Computed values

1. tetragonal ThOSe (P4/nmm): optB86b-vdW formation energy -3.06 eV per atom
2. triclinic Ac$_6$O$_{10}$ (P-1): r2SCAN volume 18.6 Å³ per atom
3. monoclinic CdKPO$_4$ (Cc): r2SCAN volume 16.0 Å³ per atom
4. tetragonal Ir$_2$NaAs$_2$ (I4/mmm): r2SCAN formation energy -0.43 eV per atom
5. cubic Ni$_4$LaCa (F-43m): r²SCAN+rVV10 formation energy -0.20 eV per atom
6. SnSe with Tl impurities at 10^17.5 cm⁻³, grown at 450 °C under conditions corresponding to 1 on a scale from anion-poor (0) to anion-rich (1): our DFT code (r²SCAN) log10 of the holes per cm³ 19.88, log10 of the compensating charge per cm³ 12.94, supersaturation -0.648 eV
7. Cu Σ5(310) with Nb: VASP (PBEsol) boundary energy -0.069 J/m², segregation energy -1.38 eV per solute, embrittling potency -1.10 eV per solute, segregation energy of the least bound solute -1.38 eV
8. TiN on 1.8 nm HfO2 and 0.7 nm SiO2, cap plane with 1 Al and 2 Zr, oxygen plane with 3 vacant, contact plane with 4 vacant: PBEsol rigid separation work of separation 9.54 J/m²
9. monoclinic IrB$_2$ (C2/m), (10-1)-oriented surface: r²SCAN+rVV10 work function 5.19 eV
10. ScTiN2 (Fd-3m), (100) surface: r2SCAN barrier to splitting adsorbed H2 in r2SCAN 0.72 eV, barrier to splitting gaseous H2 in r2SCAN 0.61 eV, energy of H2's fragments side by side in r2SCAN 0.56 eV, transition-state energy for splitting H2 in r2SCAN 0.61 eV, adsorption energy of whole H2 in r2SCAN -0.11 eV
11. trigonal PaTe$_2$ (P-3m1): PBEsol volume 34.5 Å³ per atom
12. 1.25 µm of AlGa3As3P, doped to 1e15 cm⁻³: PBE phonon scattering with HSE06-matched bands in an energy-diffusion equation electrons' drift velocity at breakdown 0.559 10⁷ cm/s